α-cristobalite SiO2(101) with 4.9 single silanols per nm², reaction O-SiH3* + H2Se → O-SiH2(SeH)* + H2 (co-reactant's ligand exchange; following O-H* + SiH3(NiPr2) → O-SiH3* + HNiPr2; the grafted Si is bonded to one O of the surface), 1.63 nm² cell; transition-state theory on RPBE//r²SCAN+rVV10 (remark: r2SCAN+rVV10 missed its lab check on barriers); log10 of the reaction rate per free site (s⁻¹) from the gas phase at 1 Torr and 100 °C -21.8; log10 of the reaction rate per free site (s⁻¹) from the gas phase at 1 Torr and 200 °C -17.0; log10 of the reaction rate per free site (s⁻¹) from the gas phase at 1 Torr and 300 °C -13.8; log10 of the reaction rate per free site (s⁻¹) from the gas phase at 1 Torr and 400 °C -11.5
gaseous Mo(SiH3)F5, name: pentafluoro(silyl)molybdenum; G0W0@ωB97X-D3(BJ)//ωB97X-D3(BJ) (remark: not checked against measurements); negative of the energy of occupied level 13 relative to vacuum, counted from the highest, degenerate levels grouped 37.0 eV
AlGaSb2 in P-4m2, tetragonal, Ba_Al defect, alloy with ordered site occupancies, growth conditions best suited to forming the defect, μ_Ba − μ_Ba(elemental) = -2.47 eV, μ_Al − μ_Al(elemental) = -0.37 eV; r²SCAN+rVV10 with HSE06 band edges (remark: not converged with the cell's size; not checked against measurements); E_form at the VBM (q = 0) 3.05 eV; E_form at the VBM (q = -1) 3.57 eV; ΔHf (EF = E_VBM + Eg/2) 3.02 eV
the reaction Ir(EtCp)(chd)* → Ir(EtCp)* + chd* on Ir(211) precovered with 7.7 CO per nm², 1.82 nm² cell, chd: 1,3-cyclohexadiene; r²SCAN+rVV10//rev-vdW-DF2 (remark: the same calculation in rev-vdW-DF2 missed its lab check on clean surfaces' barriers; the barrier may be far too high, as the path may not begin at the reactant's lowest pose; the saddle has no imaginary mode on a rigid slab; the clean surface's value is doubtful); transition-state energy relative to that on the clean surface, both referenced to the gas phase 3.43 eV
vanadium aluminium carbide in P6_3/mmc, hexagonal, Ge_Al defect; r2SCAN meta-GGA (remark: not checked against measurements); heat of solution of germanium (references: bulk Ge and bulk Al) 0.21 eV
bare β-Si3N4 (10-10) surface, O atom (bonded to 2 H, and to Si of the surface) of intact adsorbed H2O, adsorbate coverage of 0.76 per nm²; r²SCAN ΔSCF on r²SCAN+rVV10 geometries (remark: its lab check passed, but had no case like this; less sure, as electrons probably drifted into a level that the hole pulls down); EB(O 1s) (adsorbate-free surface E_vac = 0, calibrated to one experimental line) 543.04 eV
a-In–Ga–Zn–O with cation ratio In:Ga:Zn = 4:1:1, O atom (bonded to 4 In; 3.19 Å from the defect) at interstitial H (charge +1; as a hydroxyl; nearest metals In at 2.5 Å, Zn at 2.5 Å, In at 2.6 Å, In at 2.8 Å and In at 3.0 Å); LAK on r²SCAN geometries (remark: such values missed their lab check; a learned potential made the glass; the sign means little, as η is near 1); C_Q(¹⁷O) -1.67 MHz
the aqueous cleavage of the Si-Ge bond of SiH2(OH)-GeH3 (a cluster model of SiGe) by NH2O⁻, 3 further explicit waters, etchant at 1 mol/L, associative path; ωB97M-V/SMD//B3LYP-D4 (remark: this method missed its lab check); electronic energy change from the isolated reactants to the product complex -148.9 kJ/mol
pristine platinum (111) substrate, C atom (bonded to H, 2 C and Hf; one of 5 alike) of intact adsorbed HfCp(NMe2)3, adsorbate coverage of 0.94 per nm²; r²SCAN ΔSCF on r²SCAN+rVV10 geometries (remark: its lab check passed, but had no case like this; the hole is probably overscreened in this small cell; a charge-transfer final state, so the main line may lie higher); C 1s core-level binding energy relative to EF (calibrated against one experimental peak) 285.16 eV
amorphous In-Zn-O with In:Zn = 1:2, O atom (of a hydroxyl; neighbours Zn at 1.93 Å (which has 4 O), Zn at 2.00 Å (5 O); H at 0.962 Å; 0.96 Å from the defect) at interstitial H (charge -1; as a hydroxyl; nearest metals Zn at 2.4 Å, Zn at 2.5 Å, In at 2.9 Å, Zn at 3.0 Å and In at 3.1 Å); r2SCAN meta-GGA (remark: such values missed their lab check; a learned potential made the glass; it may ionize in a larger cell; metals trap two of the electrons, and in HSE06 such forms are almost never as stable as charge +1; includes a lasting rearrangement of the glass); C_Q(¹⁷O) -7.54 MHz; electric-field-gradient (EFG) asymmetry η 0.27
clean AlAs(001)-c(4×4)β, reaction GaCl3(g) → GaCl2* + Cl* (dissociative adsorption) at the two atoms of one dimer (bare As and bare As), dimer in the middle of its block, 1.28 nm² surface cell; rev-vdW-DF2//r²SCAN+rVV10 (remark: r2SCAN+rVV10 missed its lab check on barriers); activation energy Ea measured from the adsorbed state 1.48 eV; barrier height measured from the separated reactants 0.63 eV; reverse barrier 1.26 eV
WF6/amorphous HfO2 adsorption system with a bare substrate, coverage 0.84 per nm², reacted: split into WF5 (on Hf and O) and F (on Hf), 1 W-F bond opened; rev-vdW-DF2//r²SCAN+rVV10 (remark: not checked against measurements; one small patch, and a learned potential made the glass; other products may be lower); reactive adsorption energy from the gas (negative if exothermic) -2.64 eV